Ti4Ta4SiGe3 (Amm2), -1.2% biaxial strain in the (100) plane / PBEsol (remark: without LO-TO splitting) / ω_max(Γ): 386 cm^-1
Ga2AlSb2As (Imm2) / PET-OMat-S (machine-learned potential) (remark: without LO-TO splitting) / ω_max(Γ): 312 cm^-1